Compound  System  Functional  Remark  Result
Si(100)-(2×1):H with one H on each dimer atom  etch step (*Si)2(*SiH)Si(OH) + H2O2(g) → (*Si)2Si(OH)2 + *SiH(OH) (H2O2 breaking the Si-Si dimer bond), 1.18 nm² cell  ωB97M-V//r2SCAN+rVV10  not checked against measurements  adsorption energy of the reactant in the initial state, negative when bound -0.38 eV; reaction energy referenced to the separated reactants -5.68 eV
(101) face of low cristobalite (SiO2) bearing 4.9 F atoms per nm²  etch step (*O)SiF3 + COF2(g) → *OCOF + SiF4(g) (COF2 breaking the last Si-O back bond; once the site has reacted with 2 HF), 1.63 nm² cell  HSE06-D3(BJ)//r2SCAN+rVV10  not checked against measurements  energy of adsorption before reaction (negative = favourable) -0.37 eV; reaction energy from separated reactants to separated products -0.01 eV; reaction energy from separated reactants to separated products at the most favorable site found -0.16 eV; ΔE (separated reactants → adsorbed products) -0.27 eV